According to r2SCAN, La6Ag5 (space group Immm) has an elastic constant (C11) of 46.8 GPa, an elastic constant (C12) of 35.5 GPa, an elastic constant (C13) of 21.3 GPa, an elastic constant (C22) of 59.2 GPa, an elastic constant (C23) of 35.0 GPa and an elastic constant (C33) of 60.2 GPa.
At the r2SCAN level, MgS (space group R3m, rhombohedral) shows an elastic constant (C11) of 92.0 GPa, an elastic constant (C12) of 48.7 GPa, an elastic constant (C13) of 40.4 GPa, an elastic constant (C33) of 95.9 GPa, an elastic constant (C44) of 19.0 GPa and an elastic constant (C14) of -5.1 GPa.
At the r2SCAN level, ZrVAl (space group Imma, orthorhombic) shows an elastic constant (C44) of 78.7 GPa, an elastic constant (C55) of 86.3 GPa and an elastic constant (C66) of 74.0 GPa.
At the r2SCAN level, Cu$_{4}$O(PO$_{4}$)$_{2}$ (space group P-1, triclinic) shows an elastic constant (C11) of 229 GPa, an elastic constant (C12) of 45.0 GPa, an elastic constant (C13) of 95.1 GPa, an elastic constant (C22) of 92.9 GPa, an elastic constant (C23) of 42.1 GPa and an elastic constant (C33) of 190 GPa.